When Ti(NMe2)4 adsorbed on bare Ge(100), with buckled dimers (p(2×2)) (molecularly adsorbed at 0.78 per nm²) is calculated with r2SCAN+rVV10, the shortest Ti_ads–Ge_surf bond distance is 2.82 Å, the shortest N_ads–Ge_surf bond distance is 2.01 Å, the maximum change in Ti–N bond length upon adsorption is 0.341 Å, the maximum change in C–N bond length upon adsorption is 0.036 Å and the maximum change in C–H bond length upon adsorption is -0.012 Å.